1. Sr2Pd3Sn5 (Ibam): r2SCAN meta-GGA Sr 4d contribution to N(E_F) in states per eV per Sr atom 0.31, Pd 4d contribution to N(E_F) in states per eV per Pd atom 0.18, Sn 5s contribution to N(E_F) in states per eV per Sn atom 0.060, Sn 5p contribution to N(E_F) in states per eV per Sn atom 0.35
2. Ir2InGa2 (I4/mmm): r2SCAN meta-GGA Ir 5d contribution to N(E_F) in states per eV per Ir atom 0.24, In 5s contribution to N(E_F) in states per eV per In atom 0.039, In 5p contribution to N(E_F) in states per eV per In atom 0.24, Ga 4s contribution to N(E_F) in states per eV per Ga atom 0.013, Ga 4p contribution to N(E_F) in states per eV per Ga atom 0.085
3. K2Cu3US5 (Cmcm): r2SCAN meta-GGA Cu 3d contribution to N(E_F) in states per eV per Cu atom 0.26, U 6d contribution to N(E_F) in states per eV per U atom 0.10, U 5f contribution to N(E_F) in states per eV per U atom 1.48, S 3p contribution to N(E_F) in states per eV per S atom 0.16
4. CaPt2GaAl (I-4m2): r2SCAN meta-GGA Ca 3d contribution to N(E_F) in states per eV per Ca atom 0.31, Pt 5d contribution to N(E_F) in states per eV per Pt atom 0.23, Ga 4s contribution to N(E_F) in states per eV per Ga atom 0.070, Ga 4p contribution to N(E_F) in states per eV per Ga atom 0.39, Al 3p contribution to N(E_F) in states per eV per Al atom 0.37